First-principles data

When an ultrathin sheet of In4SSe3 (#6) (2-layer-thick film) is calculated with r²SCAN+D3(BJ), the cleaving energy is 0.27 J m-2. When an ultrathin sheet of S2Sb2Te (#166) (2-layer-thick film) is calculated with r²SCAN+D4, the cleaving energy is 0.26 J m-2. We ran r²SCAN+rVV10 on a sheet of Ni2BiS (Pmma) (1 layer) and found that its cleaving energy is 0.49 J m-2. We ran rVV10 on a sheet of Bi2S2Se (R-3m) (1 layer) and found that its cleaving energy is 0.38 J m-2. We ran r²SCAN+rVV10 on an ultrathin sheet of zirconium platinum selenide (Zr2Pt3Se10) (#12) (1 monolayer) and found that its cleaving energy is 0.33 J m-2. When an ultrathin sheet of gallium selenide (Ga2Se5) (#12) (1 monolayer) is calculated with HSE06+D3, the cleaving energy is 0.19 J m-2. When an ultrathin sheet of GeSeTe (#25) (3-layer-thick film) is calculated with rVV10, the cleaving energy is 0.50 J m-2. We ran r²SCAN+D3(BJ) on an ultrathin sheet of tungsten tin sulfide (W4SnS10) (#8) (2-layer-thick film) and found that its cleaving energy is 0.43 J m-2. We ran r²SCAN+rVV10 on an ultrathin sheet of BrI3Mg2 (#6) (1 monolayer) and found that its cleaving energy is 0.18 J m-2. When an ultrathin sheet of Ca2Cl2S (#166) (3-layer-thick film) is calculated with HSE06+D3, the cleaving energy is 0.16 J m-2. When a sheet of Pt4S2Se3Te3 (Cm) (2 layers) is calculated with r²SCAN+D3(BJ), the cleaving energy is 0.54 J m-2. When an ultrathin sheet of GeTe (#166) (4-layer-thick film) is calculated with r²SCAN+rVV10, the cleaving energy is 0.29 J m-2. We ran rVV10 on an ultrathin sheet of Nb2NiS4Se2 (#12) (2-layer-thick film) and found that its cleaving energy is 0.46 J m-2. When a sheet of InGaSe3 (Cmc21) (2 layers) is calculated with r²SCAN+rVV10, the cleaving energy is 0.27 J m-2. We ran rVV10 on a sheet of As (P-3m1) (2 layers) and found that its cleaving energy is 0.41 J m-2. When an ultrathin sheet of Ga6S2SeTe3 (#8) (1 monolayer) is calculated with r²SCAN+D3(BJ), the cleaving energy is 0.23 J m-2.